Simulation summary

ordered Cs1.5Rb1.5Au2I [C2/m, no. 12] by r²SCAN => energy of formation -0.80 eV per atom
ordered Sr0.5Ca0.5ZrO3 [Pmc21, no. 26] by r²SCAN => energy of formation -3.59 eV per atom
CoNiZnGa [I-4m2] by r²SCAN => energy of formation -0.21 eV per atom
ordered Cu2Si0.5Ge0.5S2Te [Cm, no. 8] by GGA-PBEsol => energy of formation -0.29 eV per atom